First-principles data

formula & symmetry & functional & remark & result \\
\hline
tetragonal Y$_{4}$As$_{3}$Se & I4/mmm & r²SCAN+rVV10 & 100% if the elements aren't told apart & percentage area of the main crystallographic form in the equilibrium habit 67 % \\
Ta3Mo4 & I4/mmm & DFT-r2SCAN & 61% if the elements aren't told apart & percentage area of the main crystallographic form in the equilibrium habit 39.8 % \\
tetragonal ordered Ta$_{0.5}$Nb$_{1.5}$Se & P4mm & DFT-r2SCAN & - & percentage area of the main crystallographic form in the equilibrium habit 89 %; particle flatness (Wulff model) 16.54; elongation of the Wulff shape 1; sphericity of the equilibrium crystal shape 0.34 \\
tetragonal Ti$_{3}$Fe$_{2}$Be & P4/mmm & DFT-r2SCAN & 55% if the elements aren't told apart & percentage area of the main crystallographic form in the equilibrium habit 34 % \\
rhombohedral Ti$_{3}$MnCo$_{4}$ & R$\bar{3}$m & DFT-r2SCAN & 64% if the elements aren't told apart & percentage area of the main crystallographic form in the equilibrium habit 35 % \\
orthorhombic Mn$_{5}$Fe$_{5}$Si$_{6}$ & Amm2 & DFT-r2SCAN & 27% if the elements aren't told apart & percentage area of the main crystallographic form in the equilibrium habit 18 % \\
Dy3SnSe2 & Immm & r²SCAN+rVV10 & 94% if the elements aren't told apart & percentage area of the main crystallographic form in the equilibrium habit 62 % \\
trigonal FeCo$_{4}$Al & P3m1 & r²SCAN+rVV10 & 65% if the elements aren't told apart & percentage area of the main crystallographic form in the equilibrium habit 36 % \\
tetragonal Ta$_{8}$Os & I4/mmm & DFT-r2SCAN & 65% if the elements aren't told apart & percentage area of the main crystallographic form in the equilibrium habit 41 % \\
monoclinic Co$_{3}$Pt$_{7}$ & C2/m & DFT-r2SCAN & 74% if the elements aren't told apart & percentage area of the main crystallographic form in the equilibrium habit 41 % \\
monoclinic Ta$_{4}$CN & C2/m & DFT-r2SCAN & 84% if the elements aren't told apart & percentage area of the main crystallographic form in the equilibrium habit 56 % \\
orthorhombic Cu$_{8}$Ge & Cmcm & r²SCAN+rVV10 & 40% if the elements aren't told apart & percentage area of the main crystallographic form in the equilibrium habit 25 % \\
orthorhombic Tm$_{3}$As$_{2}$S & Immm & DFT-r2SCAN & 100% if the elements aren't told apart & percentage area of the main crystallographic form in the equilibrium habit 67 % \\
Sc4Zn3Al & R-3m & DFT-r2SCAN & 55% if the elements aren't told apart & percentage area of the main crystallographic form in the equilibrium habit 28 % \\
orthorhombic Ti$_{3}$VC$_{4}$ & Cmmm & DFT-r2SCAN & 100% if the elements aren't told apart & percentage area of the main crystallographic form in the equilibrium habit 68 % \\
ZrVMo & Imma & DFT-r2SCAN & 64% if the elements aren't told apart & percentage area of the main crystallographic form in the equilibrium habit 29 % \\
tetragonal Tm$_{4}$GeSe$_{3}$ & I4/mmm & r²SCAN+rVV10 & 90% if the elements aren't told apart & percentage area of the main crystallographic form in the equilibrium habit 59 % \\
monoclinic Nb$_{3}$Mo$_{7}$ & C2/m & DFT-r2SCAN & 63% if the elements aren't told apart & percentage area of the main crystallographic form in the equilibrium habit 22.6 % \\
monoclinic Sc$_{3}$SiS$_{2}$ & C2/m & r²SCAN+rVV10 & 100% if the elements aren't told apart & percentage area of the main crystallographic form in the equilibrium habit 67 % \\
monoclinic Ca$_{3}$Y$_{4}$S$_{8}$ & C2/m & DFT-r2SCAN & 100% if the elements aren't told apart & percentage area of the main crystallographic form in the equilibrium habit 34 % \\
monoclinic La$_{4}$Bi$_{3}$Se & P2/c & r²SCAN+rVV10 & 100% if the elements aren't told apart & percentage area of the main crystallographic form in the equilibrium habit 66 % \\
orthorhombic Ta$_{2}$NbC$_{3}$ & Immm & DFT-r2SCAN & 100% if the elements aren't told apart & percentage area of the main crystallographic form in the equilibrium habit 66 % \\
orthorhombic Ti$_{4}$MoCo & Cmmm & DFT-PBEsol & 28% if the elements aren't told apart & percentage area of the main crystallographic form in the equilibrium habit 20 % \\
tetragonal Sc$_{4}$SiSe$_{3}$ & I4/mmm & r²SCAN+rVV10 & 88% if the elements aren't told apart & percentage area of the main crystallographic form in the equilibrium habit 57 % \\